DFT results

crystal & symmetry & functional & mixing energy relative to MgAg2GeTe4 and MgAg2SiTe4 in the I-4 structure [meV atom⁻¹] \\
\hline
Mg2Ag4SiGeTe8 & C2 & DFT (LDA) & 0.654 \\